Simulation summary

When H6Li3NaRb2 [C2] is calculated with PBEsol+D3(BJ) (remark: doubtful: it includes the strain energy of another functional's geometry), the energy of mixing from RbNa2H3 and RbLi2H3 in the Immm structure is 10.49 meV/atom.